MgTiCu4In2 (#123), Pt replacing Cu, substitution level 1/16 by DFT-LDA -> near-Fermi-level density of states (DOS, window half-width ≈ 0.4 eV) 0.358 states/eV per atom
La4GeTe3 (#65), Al replacing Ge, substitution level 1/4 by HSE06 hybrid DFT -> near-Fermi-level density of states (DOS, window half-width ≈ 0.4 eV) 0.366 states/eV per atom
CrRhPt14 (P4/mmm) by vdW-DF2 -> near-Fermi-level density of states (DOS, window half-width ≈ 0.4 eV) 1.358 states/eV per atom, spin polarisation in the vicinity of the Fermi level 13.22 %, maximum local spin moment 2.285 Bohr magnetons
Zr3Ge2 (#127) by v2-sregTM -> near-Fermi-level density of states (DOS, window half-width ≈ 0.4 eV) 0.717 states/eV per atom
NbCo4Ni (#216) by vdW-DF-C09 -> near-Fermi-level density of states (DOS, window half-width ≈ 0.4 eV) 1.518 states/eV per atom, spin polarisation in the vicinity of the Fermi level -54.55 %, maximum local spin moment 1.001 Bohr magnetons
Y3Sc5C2N2S4 (#8) by DFT-LDA -> near-Fermi-level density of states (DOS, window half-width ≈ 0.4 eV) 0.254 states/eV per atom
CoPtNi2 (#123), neutral Ni vacancy defect, 32-site supercell by DFT (PBEsol) -> near-Fermi-level density of states (DOS, window half-width ≈ 0.4 eV) 1.359 states/eV per atom, spin polarisation in the vicinity of the Fermi level -60.85 %, total spin moment ms of the cell 28.7 Bohr magnetons, maximum local spin moment 1.889 Bohr magnetons
La6In2C (Fm-3m), neutral In interstitial, 36-atom cell by r²SCAN+SOC -> near-Fermi-level density of states (DOS, window half-width ≈ 0.4 eV) 0.894 states/eV per atom
1T-VSe2 (P-3m1), Ta substituting for V, 1 in 9 by r²SCAN+D3(BJ) -> near-Fermi-level density of states (DOS, window half-width ≈ 0.4 eV) 0.484 states/eV per atom, spin polarisation in the vicinity of the Fermi level 76.15 %, total spin moment ms of the cell 9.521 Bohr magnetons, maximum local spin moment 1.412 Bohr magnetons
TiNbMo5 (#42), Cr replacing Mo (site 4 of 5), dopant: Cr, 10% by r²SCAN+rVV10 -> near-Fermi-level density of states (DOS, window half-width ≈ 0.4 eV) 0.784 states/eV per atom
FeGa5 (#140), Mn replacing Fe, substitution level 1/8 by BEEF-vdW -> near-Fermi-level density of states (DOS, window half-width ≈ 0.4 eV) 0.546 states/eV per atom, spin polarisation in the vicinity of the Fermi level -33.17 %, total spin moment ms of the cell 10.02 Bohr magnetons, maximum local spin moment 2.003 Bohr magnetons
Ni2CuAl3 (#11), neutral Ni vacancy defect (site 1 of 2), 24-site supercell by DFT-LDA -> near-Fermi-level density of states (DOS, window half-width ≈ 0.4 eV) 0.299 states/eV per atom